Computed values

low-density amorphous InGaZnO4 (mass density 5.53 g/cm³) containing an H_i defect, 168-atom supercell, sample 7
functional: HSE06 (relaxed in HSE06) + transition-state theory with r²SCAN prefactors
remark: a learned potential made the glass; the activation energy is too high, to judge by measurements
log10 of the defect's diffusivity in cm²/s (at 100 °C, Fermi level at the conduction band minimum, with trapping at charge -1): -17.0
log10 of the defect's diffusivity in cm²/s (at 200 °C, Fermi level at the conduction band minimum, with trapping at charge -1): -13.7
log10 of the defect's diffusivity in cm²/s (at 300 °C, Fermi level at the conduction band minimum, with trapping at charge -1): -11.5
log10 of the defect's diffusivity in cm²/s (at 400 °C, Fermi level at the conduction band minimum, with trapping at charge -1): -10.0